DFT results

## LiRh3Zn4 [#139]
r²SCAN results
rigidity modulus: 69 GPa
E: 179 GPa